Simulation summary

[HSE] KLaSn₂O₆ [#123]: calculated E_gap = 2.6 eV
[rev-vdW-DF2] famatinite Cu₃SbS₄ [#121], neutral Cu-on-S antisite defect (Cu_S), 32-atom cell, μi = μi(pure element) (remark: doubtful: it includes the strain energy of another functional's geometry): ΔEf = 1.7 eV
[GGA-PBE] defect chalcopyrite cadmium gallium selenide, Si dopant on a Ga site (Si_Ga) (site 1 of 2), -0.5% equibiaxial strain parallel to (001), Si doping level 25%: lattice parameter along the a axis = 5.839 Å, c = 11.18 Å, average distance from the impurity site to the 4 nearest atoms = 2.344 Å, relative change in mean atomic volume = 1.134 %
[rev-vdW-DF2] WMoGe₂Si₂ [#99], Ga dopant on a Ge site (Ga_Ge) (next to 1 Mo, 5 Si and 4 W), with 25% gallium: density of states N(E) averaged over approximately EF ± 0.4 eV = 0.246 states/eV per atom
[LDA] SnSiGe₂O₈ [#2] (remark: doubtful: it includes the strain energy of another functional's geometry): E_f = -2.2 eV/atom
[LDA] Zr2Sn2S7Se [Cm], neutral Zr vacancy (next to 5 S and 1 Se), 24-atom cell, from the pure elements (remark: doubtful: it includes the strain energy of another functional's geometry): ΔEf = 5.8 eV
[PET-OMat-S (machine-learned potential)] Pb₂Si₃C₅ [#5]: E_f = 0.5 eV/atom
[MACE-MPA-0 (machine-learned potential)] YRh₃C [#221], neutral missing C atom (V_C), 40-atom cell, μi = μi(pure element): ΔEf = 0.1 eV